First-principles data

r2SCAN meta-GGA gives ThCo2B2 (I4/mmm) a net magnetic moment μ of 0.00 μB per atom. DFT (PBE) gives GdIrSi (Pnma) a net magnetic moment μ of 0.00 μB per atom. r2SCAN+U gives NbMnO4 (C2/m) a net magnetic moment μ of 0.00 μB per atom. r2SCAN meta-GGA predicts that Ba2KCsF6 (P21/m) has a net magnetic moment μ of 0.00 μB per atom. r2SCAN meta-GGA predicts that Mn3Si (I4/mmm) has a net magnetic moment μ of 0.27 μB per atom. HSEsol predicts that HgLi2Br4 (I-4) has a net magnetic moment μ of 0.00 μB per atom. r2SCAN+rVV10 gives Ta2ZrCo2Te4 (P-3m1) a net magnetic moment μ of 0.00 μB per atom. r2SCAN meta-GGA predicts that Ti2PbCBi2 (P63/mmc) has a net magnetic moment μ of 0.00 μB per atom. DFT-LDA predicts that Ru3PaTh6 (P63mc) has a net magnetic moment μ of 0.00 μB per atom. r2SCAN+rVV10 predicts that Mo3W2Te6Cl6 (Cm) has a net magnetic moment μ of 0.00 μB per atom. r2SCAN meta-GGA predicts that AuO2 (P2/m) has a net magnetic moment μ of 0.00 μB per atom. HSE06 hybrid DFT predicts that MoCrCl6 (P-31m) has a net magnetic moment μ of 0.00 μB per atom.